Calculated properties

- V_O near the nitrided SiO₂/polar-face 4H-SiC interface, SiO₂/Si-face 4H-SiC(0001) after nitridation, within the amorphous SiO₂ layer 3.9 Å from interface 1, bonded neighbors of the site: 2 Si: HSE06 (remark: one site in one model; one charge is only metastable; this method missed its lab check) vertical level above valence band of 4H-SiC (charge -1 to 0) 2.32 eV, relaxation energy after the vertical transition (charge -1 to 0) 1.10 eV, mass-weighted displacement ΔQ between the charge states (0/-1) 3.6 amu^½ Å